Calculated properties

net reaction PtF6 (gas) + 3/2 Si2H6 (gas) ⟶ Pt (solid) + 3 SiF2 (gas) + 9/2 H2 (gas) by ωB97M(2) with measured sublimation enthalpies (remark: the same calculation in ωB97M-V missed its lab check) → reaction enthalpy at 298 K -14.39 eV
interstitial O in amorphous In-Ga-Zn oxide (In:Ga:Zn = 4:1:1) by HISS (remark: a learned potential made the glass; not checked against measurements; it may sooner change its charge at most sites; a lower hop is often missed) → standard deviation over sites of the lowest single-hop barrier (charge -2, the spare oxide ion moves on) 0.54 eV, standard deviation over sites of the lowest single-hop barrier (charge 0, the O-O bond passes to another pair of O) 0.19 eV
4H-SiC(0001) with one Si–H bond at every outermost Si atom, band of the umbrella of CH3 bonded to N (mixed with the antisymmetric deformation of CH3 bonded to N; 6 modes per cell) at the reacting site after the step Si-H* + Hf(NMe2)4 → Si-Hf(NMe2)3* + HNMe2, slab model with a cell area of 1.0 nm² by r²SCAN+rVV10 (remark: the product may have lower forms) → harmonic vibrational frequency of the band's lowest mode 1416 cm⁻¹, harmonic wave number of the uppermost mode in the band 1454 cm⁻¹
the reaction Rh(C2H4)2(acac)* → Rh(C2H4)2* + acac* on Rh(111) precovered with 10.2 Si per nm², 1.57 nm² cell, acac: acetylacetonate by RPBE//rev-vdW-DF2 (remark: the saddle has no imaginary mode on a rigid slab; the surface itself rearranges; the top lies below the separated reactants or products) → transition-state energy relative to the gas-phase reactant -1.55 eV
polar o-Hf0.5Zr0.5O2 co-doped on the cation sublattice with Ba (3.12%) and W (3.12%), cell and ions relaxed to zero stress, single Hf15Zr15BaWO64 SQS cell, single-domain state, 1 along the long axis, 3 along P measured from the fluorite phase by r²SCAN+rVV10 (remark: not checked against measurements) → piezoelectric strain constant d33 -3.2 pm/V, piezoelectric strain constant d31 -6.3 pm/V, piezoelectric strain constant d32 -1.5 pm/V, piezoelectric strain constant d15 -4.0 pm/V, piezoelectric strain constant d24 8.5 pm/V, clamped-film piezoelectric coefficient d33,f along c -5.38 pm/V
m-zirconia, Hf(Zr)–Ga(Zr) complex, charge 0, spin 1/2, about C1 symmetry, nucleus: O with 3 Zr at 2.05 to 2.21 Å, 2.72 Å from the atom with the most spin by HSE06 hybrid DFT (remark: a lower, rearranged state exists; the sign means little, as η is near 1) → ¹⁷O CQ -1.20 MHz, quadrupolar asymmetry parameter ηQ 0.97
reaction Si2H6* + Cl* → SiH3SiH2* + HCl* on Ni/Si-terminated NiSi(010) (axes b < a < c) by harmonic transition-state theory on r²SCAN+rVV10//rev-vdW-DF2 (remark: the same calculation in rev-vdW-DF2 missed its lab check on barriers; an adsorbate has partly split; the barrier may be far too high, as the path may not begin at the reactant's lowest pose) → log10 k_fwd (s⁻¹ per site, unit coverages) at 200 °C 0.0, log10 k_fwd (s⁻¹ per site, unit coverages) at 300 °C 2.3, log10 k_fwd (s⁻¹ per site, unit coverages) at 400 °C 3.9
amorphous oxide with a metal composition of In:Ga:Zn = 5:1:3, 8 Ga atoms, quenched sample no. 6, free of defects by LAK on r²SCAN geometries (remark: such values missed their lab check; a learned potential made the glass) → average absolute nuclear quadrupole coupling constant C_Q of ⁷¹Ga across all sites 17.7 MHz, mean abs(C_Q) of ⁷¹Ga (4 sites, Ga–O CN = 4) 17.2 MHz, mean abs(C_Q) of ⁷¹Ga (3 sites, Ga–O CN = 5) 17.5 MHz